formula, space group, method, result
NpCs2Br2Cl4, "I4/mmm, No. 139", HSE06 hybrid DFT, calculated direct gap Eg^dir 3.44 eV
AcCsSeS, "R3m, No. 160", r2SCAN+rVV10, Cs 5p PDOS per atom integrated over occupied states 5.9; mean energy of the filled cesium 5p states measured from the valence band edge -7.72 eV; Ac 6d PDOS per atom integrated over occupied states 1.7; Ac 5f PDOS per atom integrated over occupied states 0.5; mean energy of the filled actinium 5f states measured from the valence band edge -1.75 eV; Se 4p PDOS per atom integrated over occupied states 4.8
PtNiTe3, "R-3m, No. 166", r2SCAN+rVV10, absorption cross section per unit volume of a small sphere in water from 400 to 700 nm 17 μm²/μm³; absorption cross section per unit volume of a small sphere in water from 700 to 1350 nm 4.8 μm²/μm³
InPtPdBa6, "P312, No. 149", r2SCAN meta-GGA, unscreened Drude ħω_p 1.66 eV; minimum unscreened plasma energy over polarizations 1.55 eV; ħω of the lowest plasmon 2.88 eV; optical transparency window width ΔE above the plasmon 0.00 eV; plasmonic figure of merit −ε′/ε″ at 633 nm 0.73; fraction of incident sunlight absorbed by an opaque specimen 48 %
C7H6BFO2, "P-1, No. 2", r2SCAN+rVV10, C24 0.5 GPa; C25 -0.6 GPa; C26 5.5 GPa; C34 4.6 GPa; C35 -7.9 GPa; C36 -3.4 GPa
RuMgY2C, "P4/mmm, No. 123", r2SCAN meta-GGA, CIELAB lightness L* 77; colour parameter a* 3; colour coordinate b* 1; C* 3
Cu4PdLa, "P-6m2, No. 187", r2SCAN meta-GGA, average QTAIM charge of La 1.52 e; average QTAIM charge of Pd -0.72 e; average QTAIM charge of Cu -0.20 e
Al2CaGe2O8, "P-3, No. 147", r2SCAN shifted to the HSE06 gap, photon energy hν at the 1 per micron onset of direct absorption 6.20 eV; calculated absorption threshold measured from the band-gap energy 0.54 eV; photon energy hν at the 10 per micron onset of direct absorption 6.91 eV; direct absorption coefficient at 589 nm 0.00 per μm; photovoltaic efficiency limit of a 0.5 μm film from direct optical transitions 0.0 %
MnNi2Rh3, Cmmm, r2SCAN meta-GGA, mean Bader atomic volume of manganese 9.8 Å³; mean Bader atomic volume of nickel 10.7 Å³; mean Bader atomic volume of rhodium 15.0 Å³
Si2Se, "Cmcm, No. 63", r2SCAN+rVV10, shear elastic modulus 27.2 GPa; Young's modulus of elasticity 66.6 GPa; Poisson's ratio 0.22; density ρ 3.27 g/cm3; bulk modulus B 33.4 GPa; universal elastic anisotropy (AU) 2.6
CsLiPtCl6, P312, r2SCAN+rVV10, Pt–Cl nearest-neighbor distance 2.33 Å; Li–Cl nearest-neighbor distance 2.52 Å; Cs–Cl nearest-neighbor distance 3.41 Å
Li2Ag2Au2InAl, P-4m2, r2SCAN meta-GGA, DOS at the Fermi level 0.26 per eV per atom
SnScCuS3, "Cmc21, No. 36", r2SCAN meta-GGA, E_f -1.1 eV/atom
Hf3UN4, "R-3m, No. 166", r2SCAN meta-GGA, calculated band gap 0.0 eV
cubic double perovskite strontium nickel molybdate, -, r2SCAN+U, magnetic moment per atom 0.0 μB/atom
InZnPd2, "P4/mmm, No. 123", r2SCAN meta-GGA, "optical dielectric constant (real part, 633 nm) -4.9; imaginary part of the relative permittivity at 633 nm 6.1"